DFT results

Within transition-state theory on optB88-vdW//r2SCAN+rVV10, the reaction [C6H15O3Si]* + Ru(EtCp)2 → EtCp* + [C6H15O3Si]Ru(EtCp)* (Ru(EtCp)2 = bis(ethylcyclopentadienyl)ruthenium) at a full inhibitor layer of trimethoxy(propyl)silane (bound by Si(nPr)(OMe)3 → SiC6H15O3* + ½ H2; 1.9 per nm²) on bare Ru(0001) (1.57 nm² cell, gas at 10 Pa) (remark: not checked against measurements; a higher saddle may lie on the way; the product can fall back, so it assumes a further step that takes 1 s; with estimated vibrations) is found to have a base-10 logarithm of the per-site net rate in s⁻¹ at 150 °C, assuming no competing reactions of -35.9, a base-10 logarithm of the per-site net rate in s⁻¹ at 250 °C, assuming no competing reactions of -31.9 and a base-10 logarithm of the per-site net rate in s⁻¹ at 350 °C, assuming no competing reactions of -29.1. Within transition-state theory on HSE06-D3(BJ)//r2SCAN+rVV10, the reaction [C4H11N]* + HfCl4 → [C4H11N]·HfCl4* at a full inhibitor layer of butylamine (bound by BuNH2 → C4H11N*; 1.7 per nm²) on amorphous Si3N4 with 4.3 NH2 and 4.3 NH per nm² (1.16 nm² cell, gas at 10 Pa) (remark: not checked against measurements; an unconfirmed saddle; its edge-sharing tetrahedra may be unusually reactive; one patch of a glass that a learned potential made; the product can fall back, so it assumes a further step that takes 1 s; the reference layer relaxed to a lower form; the separated products may be too high; the slab has a lower form; with estimated vibrations) is found to have a base-10 logarithm of the per-site net rate in s⁻¹ at 150 °C, assuming no competing reactions of -11.1, a base-10 logarithm of the per-site net rate in s⁻¹ at 250 °C, assuming no competing reactions of -9.0 and a base-10 logarithm of the per-site net rate in s⁻¹ at 350 °C, assuming no competing reactions of -7.6. Within transition-state theory on rev-vdW-DF2//r2SCAN+rVV10, the reaction AlMe2(OiPr) → AlMe(OiPr)* + Me* (AlMe2(OiPr) = isopropoxodimethylaluminium) at a full inhibitor layer of acetylacetone (enol) (bound by Hacac → C5H7O2* + ½ H2; 2.7 per nm²) on clean (110) facet of W (A = 1.48 nm², P = 10 Pa) (remark: not checked against measurements; from a constrained structure, not a true saddle; the product can fall back, so it assumes a further step that takes 1 s; with estimated vibrations) is found to have a base-10 logarithm of the per-site net rate in s⁻¹ at 150 °C, assuming no competing reactions of -18.1, a base-10 logarithm of the per-site net rate in s⁻¹ at 250 °C, assuming no competing reactions of -17.7 and a base-10 logarithm of the per-site net rate in s⁻¹ at 350 °C, assuming no competing reactions of -17.4. The reaction O-H* + RuCpEt(CO)2 → O-RuEt(CO)2* + CpH (RuCpEt(CO)2 = dicarbonyl(cyclopentadienyl)(ethyl)ruthenium) on a-Al₂O₃ with a surface OH coverage of 7.2 per nm² (A = 1.11 nm², P = 10 Pa) was studied in transition-state theory on rev-vdW-DF2//r2SCAN+rVV10 (remark: this method missed its lab check on sticking probabilities; a higher saddle may lie on the way; includes a surface proton's move; one patch of a glass that a learned potential made; the slab has a lower form), where its base-10 logarithm of the per-site net rate in s⁻¹ at 150 °C, assuming no competing reactions equals -7.4, its base-10 logarithm of the per-site net rate in s⁻¹ at 250 °C, assuming no competing reactions equals -6.4, its base-10 logarithm of the per-site net rate in s⁻¹ at 350 °C, assuming no competing reactions equals -5.6 and its base-10 logarithm of the per-site net rate in s⁻¹ at 450 °C, assuming no competing reactions equals -5.1. The reaction Ru(C6H6)(chd) → C12H13Ru* + H* (by C-H scission; Ru(C6H6)(chd) = (benzene)(1,3-cyclohexadiene)ruthenium) on clean (111) facet of Pt (A = 1.07 nm², P = 10 Pa) was studied in transition-state theory on r2SCAN+rVV10 (remark: this method missed its lab check on sticking probabilities; a lower, reacted state exists; its electronic state is in doubt; the saddle may be that of another motion), where its base-10 logarithm of the per-site net rate in s⁻¹ at 150 °C, assuming no competing reactions equals 4.2, its base-10 logarithm of the per-site net rate in s⁻¹ at 250 °C, assuming no competing reactions equals 4.2, its base-10 logarithm of the per-site net rate in s⁻¹ at 350 °C, assuming no competing reactions equals 4.1 and its base-10 logarithm of the per-site net rate in s⁻¹ at 450 °C, assuming no competing reactions equals 4.1. The reaction [C4H10O2Si]H* + Hf(NMe2)4 → [C4H10O2Si]Hf(NMe2)3* + HNMe2 (Hf(NMe2)4 = tetrakis(dimethylamido)hafnium) at a full inhibitor layer of butyltrihydroxysilane (bound by Si(nBu)(OH)3 + H* → SiC4H11O2* + H2O; 2.8 per nm²), less one molecule per cell, on amorphous SiO2 with 4.1 OH per nm² (1.45 nm² cell, gas at 10 Pa) was studied in transition-state theory on ωB97M-V//r2SCAN+rVV10 (remark: not checked against measurements; from a constrained structure, not a true saddle; one patch of a glass that a learned potential made; the slab has a lower form; with estimated vibrations), where its base-10 logarithm of the per-site net rate in s⁻¹ at 150 °C, assuming no competing reactions equals 4.1, its base-10 logarithm of the per-site net rate in s⁻¹ at 250 °C, assuming no competing reactions equals 4.0 and its base-10 logarithm of the per-site net rate in s⁻¹ at 350 °C, assuming no competing reactions equals 3.0. Within transition-state theory on rev-vdW-DF2//r2SCAN+rVV10, the reaction [C4H9N]H* + Ru(EtCp)2 → [C4H9N]Ru(EtCp)* + EtCpH (Ru(EtCp)2 = bis(ethylcyclopentadienyl)ruthenium) at a full inhibitor layer of butylamine (bound by BuNH2 → C4H10N* + ½ H2; 5.6 per nm²) on clean TiN(100) (A = 1.78 nm², P = 10 Pa) (remark: not checked against measurements; a structure isn't fully relaxed; from a constrained structure, not a true saddle; its electronic state is in doubt; the final products' energy is unknown; with estimated vibrations) is found to have a base-10 logarithm of the per-site net rate in s⁻¹ at 150 °C, assuming no competing reactions of -84.8, a base-10 logarithm of the per-site net rate in s⁻¹ at 250 °C, assuming no competing reactions of -68.8 and a base-10 logarithm of the per-site net rate in s⁻¹ at 350 °C, assuming no competing reactions of -57.8. The reaction Ru(dmbd)(CO)2* + H2 → Ru(dmbd)(CO)(H2)* + CO on amorphous HfO₂ (6.7 OH/nm²) after the reaction Ru(dmbd)(CO)₃ → Ru(dmbd)(CO)₂* + CO (A = 1.19 nm², P = 10 Pa) was studied in transition-state theory on optB88-vdW//r2SCAN+rVV10 (remark: not checked against measurements; a higher saddle may lie on the way; one patch of a glass that a learned potential made; the ligand could probably leave far faster unaided; the precursor's own reaction is doubtful; the saddle covers only part of the step; with estimated vibrations), where its base-10 logarithm of the per-site net rate in s⁻¹ at 150 °C, assuming no competing reactions equals -11.7, its base-10 logarithm of the per-site net rate in s⁻¹ at 250 °C, assuming no competing reactions equals -8.4, its base-10 logarithm of the per-site net rate in s⁻¹ at 350 °C, assuming no competing reactions equals -6.2 and its base-10 logarithm of the per-site net rate in s⁻¹ at 450 °C, assuming no competing reactions equals -4.6. Within transition-state theory on rev-vdW-DF2//r2SCAN+rVV10, the reaction Mo(NMe2)4 → Mo(NMe2)3* + NMe2* (with further changes of bonds; Mo(NMe2)4 = tetrakis(dimethylamido)molybdenum) on Cu₂O(100) with 5.6×10¹⁴ cm⁻² bridging OH (copper native oxide model) (A = 1.43 nm², P = 10 Pa) (remark: this method missed its lab check on sticking probabilities; a lower path may exist; its electronic state is in doubt; other bonds change too; the product can fall back, so it assumes a further step that takes 1 s; with estimated vibrations) is found to have a base-10 logarithm of the per-site net rate in s⁻¹ at 150 °C, assuming no competing reactions of -3.6, a base-10 logarithm of the per-site net rate in s⁻¹ at 250 °C, assuming no competing reactions of -4.5, a base-10 logarithm of the per-site net rate in s⁻¹ at 350 °C, assuming no competing reactions of -6.4 and a base-10 logarithm of the per-site net rate in s⁻¹ at 450 °C, assuming no competing reactions of -7.8. Within transition-state theory on rev-vdW-DF2//r2SCAN+rVV10, the reaction Mo(CO)6 → Mo(CO)5* + CO* at a full inhibitor layer of butyl(dimethylamino)dimethylsilane (bound by SiMe2(nBu)(NMe2) → SiC8H20N* + ½ H2; 2.0 per nm²), less one molecule per cell, on clean (110) facet of Mo (A = 1.54 nm², P = 10 Pa) (remark: not checked against measurements; with estimated vibrations) is found to have a base-10 logarithm of the per-site net rate in s⁻¹ at 150 °C, assuming no competing reactions of 4.2, a base-10 logarithm of the per-site net rate in s⁻¹ at 250 °C, assuming no competing reactions of 4.2 and a base-10 logarithm of the per-site net rate in s⁻¹ at 350 °C, assuming no competing reactions of 4.1. The reaction [CH3O3S]* + Ru(tmm)(CO)3 → [CH3O3S]Ru(tmm)(CO)2* + CO (Ru(tmm)(CO)3 = tricarbonyl(trimethylenemethane)ruthenium) at a full inhibitor layer of methanesulfonic acid (bound by MeSO3H → CH3SO3* + ½ H2; 5.4 per nm²) on clean (111) facet of Cu (A = 1.48 nm², P = 10 Pa) was studied in transition-state theory on optB88-vdW//r2SCAN+rVV10 (remark: not checked against measurements; an unconfirmed saddle; the reference layer relaxed to a lower form; with estimated vibrations), where its base-10 logarithm of the per-site net rate in s⁻¹ at 150 °C, assuming no competing reactions equals -15.4, its base-10 logarithm of the per-site net rate in s⁻¹ at 250 °C, assuming no competing reactions equals -12.6 and its base-10 logarithm of the per-site net rate in s⁻¹ at 350 °C, assuming no competing reactions equals -10.7.